Simulation summary

[HSE06 ΔSCF on r2SCAN+rVV10 geometries] amorphous Al2O3 with a surface fluorine density of 7.2 nm⁻², Cl atom (bonded to Al of the surface) of reacted BCl3 (split into BCl2 (on O) and Cl (on Al)), coverage 0.90 per nm² (remark: not checked against measurements; one small patch, and a learned potential made the glass; the surface is metastable, as it has a lower form; other products may be lower): E_B(Cl 2p3/2) − E_B(Cl 2p3/2, Cl bonded to B in BCl3 gas) = -1.52 eV
[PBEsol ΔSCF on r2SCAN+rVV10 geometries] adsorbate-free Ru (0001) facet, Cl atom (bonded to Ta) of intact adsorbed TaCl5, coverage 0.99 per nm² (remark: not checked against measurements; a charge-transfer final state, so the main line may lie higher): Cl 2p3/2 BE shift (adsorbate-free surface's work function added, ref. Ta-bound Cl in TaCl5 gas, 2.27 Å from its non-H neighbor) = -3.23 eV
[PBEsol ΔSCF on r2SCAN+rVV10 geometries] hydroxylated m-HfO2(-111) with terminal and bridging OH coverages of 2.3 and 2.3 nm⁻², Cl atom (in Cl4Mo; bonded to Mo, and to Hf of the surface; Cl-Mo 2.50 Å, Cl-surface Hf 2.68 Å; one of 2 alike) of the adsorbed product of the step O-H* + MoCl5 → O-MoCl4* + HCl, coverage 0.76 per nm² (remark: not checked against measurements; the product may have lower forms): E_B(Cl 2p3/2) − E_B(Cl 2p3/2, Cl bonded to H in HCl gas) = -3.67 eV
[HSE06 ΔSCF on r2SCAN+rVV10 geometries] α-SiO2(0001) (quartz) with 9.7 geminal Si–OH groups per nm², Cl atom (bonded to Zr; one of 4 alike) of intact adsorbed ZrCl4, coverage 0.70 per nm² (remark: not checked against measurements): E_B(Cl 2p3/2) − E_B(Cl 2p3/2, Cl bonded to Zr in ZrCl4 gas) = -1.83 eV
[r2SCAN ΔSCF on r2SCAN+rVV10 geometries] clean RuAl(110) surface, Cl atom (in ClSi; bonded to Si) of reacted SiCl2 (split into ClSi (on Al and Ru) and Cl (on Al and Ru)), coverage 1.00 per nm² (remark: not checked against measurements; other products may be lower): Cl 2p3/2 BE shift (after adding the work function of the surface without adsorbates, reference: Cl attached to Si in SiCl2 vapor) = -2.41 eV, Cl 2p3/2 binding-energy shift excluding final-state relaxation, relative to Cl bound to Si in gaseous SiCl2 and aligned to the vacuum level by adding the adsorbate-free work function = 0.00 eV, Cl 2p3/2 final-state shift (screening part only) vs. Si-bonded Cl in SiCl2(g), after adding the adsorbate-free surface work function = -2.41 eV
[r2SCAN ΔSCF on r2SCAN+rVV10 geometries] NH2/H-terminated Si(100)-(2×1) (one of each per dimer, all NH2 on the same side of the dimer row), Cl atom (bonded to Si of the surface) of reacted ClF3 (split into Cl (on Si) and 3 × F (on Si)), coverage 0.85 per nm² (remark: not checked against measurements; other products may be lower): Cl 2p3/2 chemical shift referenced to the chlorine atom bonded to 3 F in the free ClF3 molecule = -8.66 eV, initial-state part of BE(Cl 2p3/2) − BE(2p3/2 of Cl bonded to 3 F in ClF3 gas) = -6.50 eV, core-hole screening part of the Cl 2p3/2 CLS relative to Cl coordinated to 3 F in an isolated ClF3 molecule = -2.16 eV
[PBEsol ΔSCF on r2SCAN+rVV10 geometries] adsorbate-free Mo (110) facet, Cl atom (bonded to 3 Mo of the surface) of the adsorbed product of the step WCl5 → WCl4* + Cl*, coverage 0.89 per nm² (remark: not checked against measurements; the product may have lower forms): Cl 2p3/2 BE shift (after adding the work function of the surface without adsorbates, reference: Cl attached to H in HCl vapor) = -3.28 eV
[PBEsol ΔSCF on r2SCAN+rVV10 geometries] a-Si3N4 surface at coverages of 4.3 nm⁻² for NH2 and 4.3 nm⁻² for NH, Cl atom (bonded to Si; Cl-Si 2.20 Å; one of 2 alike) of intact adsorbed Si2Cl6, coverage 0.86 per nm² (remark: not checked against measurements; one small patch, and a learned potential made the glass; the surface is metastable, as it has a lower form): E_B(Cl 2p3/2) − E_B(Cl 2p3/2, Cl bonded to Si in Si2Cl6 gas) = -3.81 eV
[PBEsol ΔSCF on r2SCAN+rVV10 geometries] clean TiN(100) surface, Cl atom (bonded to Si) of intact adsorbed Si2Cl6, coverage 0.86 per nm² (remark: not checked against measurements; partly dissociated, with a bond stretched by over 18%; a charge-transfer final state, so the main line may lie higher): Cl 2p3/2 BE shift (after adding the work function of the surface without adsorbates, reference: Cl attached to Si in Si2Cl6 vapor) = -4.06 eV